Formula & Space group & Method & Result \\
\hline
NaCs₂SbS₄ & I4̄2m & G₀W₀@r²SCAN & smallest direct quasiparticle gap from G0W0 on top of r2SCAN 4.35 eV; r2SCAN-based G0W0 direct–fundamental gap difference 0.00 eV \\
nickel zirconium telluride (NiZrTe₅) & Cmcm & r²SCAN+rVV10 & ωp,max 4.45 eV; ωp,max/ωp,mid 1.5 \\